ωB97M-V//ωB97X-D3(BJ) gives the initial complex formed by YCl<sub>3</sub> and SiH<sub>4</sub> en route to Y(SiH<sub>3</sub>)Cl<sub>2</sub> and HCl via gas-phase silylation (spin-zero state) (remark: not checked against measurements) an enthalpy at 298 K relative to the separated reactants of -35.4 kJ/mol. PW6B95-D3(BJ)//ωB97X-D3(BJ) gives the reaction of ZnCl<sub>2</sub> with HI to form ZnClI and HCl in the gas phase a reaction enthalpy at 298 K of -25.2 kJ/mol. DFT-r2SCAN predicts that an O atom (bonded to 3 Ga; 2.61 Å from the defect) at interstitial H (charge -1; as H on metal; nearest metals Ga at 1.5 Å, Ga at 2.5 Å, In at 2.5 Å, Ga at 3.0 Å and Ga at 3.2 Å) in amorphous In-Ga oxide (In:Ga = 1:5) (remark: not checked against measurements; a learned potential made the glass; usually not the lowest form at this charge; includes a lasting rearrangement of the glass; without the cell's charged background, about 0.2 eV higher per unit of positive charge; with the core hole its sign may differ) has an initial-state O 1s binding-energy shift (relative to its element's mean in the defect-free film) of 0.24 eV and an initial-state O 1s binding-energy shift (relative to the same atom without the defect) of 0.22 eV. r2SCAN+rVV10 predicts that HfO<sub>2</sub> in the monoclinic P21/c phase with cation-site fractions of 6.25% Y and 6.25% Sc and a compensating O-site vacancy fraction of 3.12% (relaxed lattice parameters and positions (zero stress), one Hf<sub>28</sub>Y<sub>2</sub>Sc<sub>2</sub>O<sub>62</sub> SQS, no configurational averaging) has an effective coordination number of O of 3.4 and a mean bond length of O of 2.127 Å.